DFT results

ordered PtS0.5Se1.5 (space group Pm), two-dimensional (2D) nanosheet, 1 layer by GGA-PBE (remark: doubtful) → electron affinity 4.6 eV
half-Heusler DyNiSb by GGA-PBEsol (remark: doubtful) → mean density of states in a window of roughly ±0.4 eV centred on E_F 2.009 states/eV per atom, spin polarization near the Fermi level -90.80 %
La2SbBi (space group R-3m) by PET-OMat-S (machine-learned potential) (remark: without LO-TO splitting) → top zone-centre optical mode 132 cm-1
Pt2Al3 (space group P-3m1), (10-10)-oriented surface, 3.6 Å film by PET-OMAD-S (machine-learned potential) → surface formation energy 2.1 J m-2
CaZrAl2Pb2 (space group I4mm), (100)-oriented surface, 8.5 Å film by LDA → average nearest-neighbor distance ⟨d_NN⟩ 2.903 Å, slab thickness between the outermost nuclei 7.164 Å, shortest interatomic distance 2.809 Å
TiSSe, neutral S_Se center in a sheet, 36-atom cell by HSE (remark: doubtful: this k-mesh is coarse for a metal) → work function 5.3 eV
CrP (space group P63/mmc), (11-20)-oriented surface, 9.1 Å film by GGA-PBE (remark: doubtful: it includes the strain energy of another functional's geometry) → surface formation energy 1.9 J m-2
WMoN (space group I-4m2), (100)-oriented surface, 8.5 Å film by GGA-PBEsol → surface formation energy 2.3 J m-2
ordered ZnS0.4Te0.6 (space group R3m) by Stillinger-Weber (force field) (remark: without LO-TO splitting) → top zone-centre optical mode 413 cm-1
Cs2GeCS (space group P-6m2), Sb_Ge center, 1 in 7 by PBE+D3(BJ) → mean density of states in a window of roughly ±0.4 eV centred on E_F 0.437 states/eV per atom
ordered Pt2Ge0.5Si0.5 (space group C2/m), (010)-oriented surface, 8.0 Å film by PBE+rVV10L → work function 5.1 eV
Sn2GeSiO8 (space group Cmm2), neutral Si_Ge center, 48-atom cell by GGA-PBEsol → average outward displacement of the defect's nearest neighbors -0.079 Å, maximum host-atom displacement Δr_max 0.091 Å
CsCl-type LiPb, (110)-oriented surface, 22.7 Å film by GGA-PBEsol (remark: doubtful: it includes the strain energy of another functional's geometry) → surface formation energy 0.6 J m-2
GaAlN2 (space group Pmc21), (010) surface, 10.9 Å film by GGA-PBE → electron affinity 3.5 eV
Nb2AsP (space group Imm2) by LDA → ΔE_f -0.9 eV atom⁻¹
PtNiSn2 (space group Pnnm), (010)-oriented surface, 10.6 Å film by SevenNet-l3i5 (machine-learned potential) → surface formation energy 0.7 J m-2
Hg2MgSeTe2 (space group I-4m2), (100)-oriented surface, 4.6 Å film by GGA-PBE → VBM depth below vacuum 5.4 eV
ordered PbTe0.25Se0.75 (space group Pm-3m) by LDA → volume per atom 28 Å³ per atom
Mg3GaAlO6 (space group R3m), neutral V_Ga center, 44-atom cell, from the pure elements by r²SCAN → formation enthalpy 9.3 eV
Cu, (111)-oriented slab, about 10 Å thick, with Ni for the outermost Cu by GGA-PBEsol → average nearest-neighbor distance ⟨d_NN⟩ 2.479 Å, vertical height h between the lowest and highest atoms 8.125 Å, substituent–host nearest-neighbor distance in the film 2.468 Å
ε-Au3In, (100)-oriented surface, 4.7 Å film by PET-OMAD-S (machine-learned potential) → surface formation energy 0.8 J m-2
GePb2 (space group I-4m2), (100)-oriented surface, 4.7 Å film by GGA-PBE → average nearest-neighbor distance ⟨d_NN⟩ 2.972 Å, slab thickness between the outermost nuclei 3.144 Å, shortest interatomic distance 2.919 Å
CdCN2 (space group C2/m) by mBJ (remark: doubtful) → electron effective mass m* 0.80 m_0
TaNbO5 (space group Pm), neutral V_Ta center, 28-atom cell by GGA-PBE → average outward displacement of the defect's nearest neighbors 0.132 Å, maximum host-atom displacement Δr_max 0.586 Å